Simulation summary

r2SCANh run on Lu2Hf4O11 (Cm), no spin finished: formation energy = -3.86 eV per atom
DFT-r2SCAN run on sodium manganese fluoride (NaMn2F6) (Pmn2_1) finished: formation energy = -2.92 eV per atom
DFT-r2SCAN run on Hf-Zr compound HfZr2 (P-62m) finished: formation energy = 0.01 eV per atom
DFT-r2SCAN run on CuAlSnS4 (Cmcm) finished: formation energy = -0.65 eV per atom
DFT-PBE run on Ca2CoNi2Al (Cmcm) finished: formation energy = -0.18 eV per atom
r2SCAN+U run on Li4CrCl6F (F-43m) finished: formation energy = -1.99 eV per atom
DFT-r2SCAN run on rhodium gold cadmium hydride (RhAuCd2H2) (P4/mmm) finished: formation energy = -0.12 eV per atom
DFT-r2SCAN run on AcRhTe (P213) finished: formation energy = -1.01 eV per atom